Simulation summary

## GaInS3 monolayer, α-In2Se3 structure, sulfur-gallium-sulfur-indium-sulfur from the bottom, polar initial geometry, 4-coordinated metal lower and 6-coordinated metal upper, then relaxed
r²SCAN+rVV10 results
remark: not checked against measurements
shortest Ga-S distance (Ga with 4 neighbors): 2.19 Å
longest Ga-S distance (Ga with 4 neighbors): 2.37 Å
shortest In-S distance (In with 6 neighbors): 2.50 Å
longest In-S distance (In with 6 neighbors): 2.73 Å